Simulation summary

Compound	Case	Method	Remark	⁶⁷Zn quadrupolar coupling constant C_Q [MHz]	Electric-field-gradient (EFG) asymmetry η
low-density non-crystalline InGaZnO4 (mass density 5.53 g/cm³)	Zn atom (bonded to 4 O; 3.95 Å from the defect) at an O vacancy holding one H (charge -1; as H on metal; the missing O was bonded to 2 In and 1 Zn; nearest metals In at 2.0 Å, In at 2.1 Å, Zn at 2.7 Å, Zn at 3.5 Å and In at 3.6 Å)	r2SCAN	such values missed their lab check; a learned potential made the glass; it may ionize in a larger cell; metals trap two of the electrons, and in HSE06 such forms are almost never as stable as charge +1	-10.8	0.82